Calculations on a Σ3(112) grain boundary in Cu with LDA (SIESTA, unrelaxed, basis: single-ζ polarised, mesh ang: 28, transmission mesh ang: 130) yield a RA product of 0.1 fΩ m².
With a tunnelling model on HSE06+SOC, we obtain for the phosphorus impurity occupying germanium site 3 in plane 4, surrounded by 1 Ge and 3 Si, at an amorphous Ti0.50(Si,Ge)0.50 contact on Si0.5Ge0.5 (sample 6) a log10 of the specific contact resistivity in Ω·cm² of -9.35.